Simulation summary

Within Stillinger-Weber (force field), ordered Cd0.5Zn0.5Se0.5Te0.5 (P3m1, No. 156) (-1.5% biaxial strain in the (0001) plane) is found to have a lowest optical phonon at the zone centre (negative if imaginary) of 40.36 cm⁻¹.
Within PET-OMAD-S+D3(BJ) (machine-learned potential), Sr3S2Te (P-3m1, No. 164) is found to have a lowest optical phonon at the zone centre (negative if imaginary) of 83.22 cm⁻¹.
Within hybrid DFT (HSE06), gadolinium zirconium oxide (Gd3ZrO) (P-4m2, No. 115) is found to have a volume of 23.9 Å³ per atom.
Lu10CuAu intermetallic (I4/mmm, No. 139) was studied in hybrid DFT (HSE06), where its density of states within about 0.4 eV of the Fermi level equals 1.009 states/eV per atom.
Within PBEsol+SOC, L12 Fe3Ga (Pm-3m) is found to have a net moment of 1.74 μB per atom.
Within DFT (r2SCAN), SrMgZn2F8 (Cmmm) (+1.6% biaxial strain in the (001) plane) is found to have a lattice constant a of 6.799 Å, a lattice constant b of 7.144 Å, a lattice constant c of 6.568 Å, a density of 4.108 g/cm³, a mean distance to the nearest neighbour of 2.059 Å and a shortest distance from Zn to its first shell of neighbours of 1.994 Å.
Ta2Si3C5 (P3m1, No. 156) (-2.25% uniaxial strain along [0001], other dimensions held) was studied in DFT (LDA), where its calculated band gap equals 0.00 eV.
WCoPt (Imm2) (-1% uniaxial strain along [010]) was studied in DFT (r2SCAN) (remark: without LO-TO splitting), where its top optical phonon equals 233 cm⁻¹.
CdGaAsO (R3m) was studied in hybrid DFT (HSE06), where its density of states within about 0.2 eV of the Fermi level equals 0.044 states/eV per atom.
Nb4Cu3 (P6/mmm) was studied in MS-PBEl, where its density of states within about 0.2 eV of the Fermi level equals 0.883 states/eV per atom.
Hf2Nb7 intermetallic (C2/m, No. 12) was studied in PET-OMat-S (machine-learned potential), where its shear modulus (Hill average) equals 25.30 GPa, its Young's modulus (Hill average) equals 71.66 GPa, its highest zone-centre vibration of the computed cell equals 177.5 cm⁻¹, its Poisson's ratio (Hill average) equals 0.416, its longitudinal speed of sound in a polycrystal equals 4.254 km/s and its transverse speed of sound in a polycrystal equals 1.612 km/s.
Within DFT-PBEsol, Ca2SnGeSe4 (P2/m) (remark: without LO-TO splitting) is found to have a top optical phonon of 220 cm⁻¹.
CsHgBrICl (P21/m) was studied in PBEsol+D3(BJ) (remark: doubtful: it includes the strain energy of another functional's geometry), where its energy of mixing from CsHgBrI2 and CsHgBrCl2 in the P21/m structure equals -5.289 meV/atom.
BaSrCa2Sb2O (I4mm, No. 107) was studied in SevenNet-0 (machine-learned potential), where its volume equals 29.9 Å³ per atom.
SrHfSi2O7 (Cmcm) was studied in r2SCAN+D3(BJ), where its lowest optical phonon at the zone centre (negative if imaginary) equals 63.84 cm⁻¹, its mean electronic relative permittivity equals 3.018 and its long-wavelength refractive index (mean over directions) equals 1.737.
Within DFT-PBEsol, MgCd2SbClI2 (Pm) is found to have a hole mass (harmonic mean over directions) of 0.271 m_e, a shear modulus (Hill average) of 6.05 GPa, a Young's modulus (Hill average) of 16.25 GPa, a Poisson's ratio (Hill average) of 0.342 and a longitudinal speed of sound in a polycrystal of 2.435 km/s.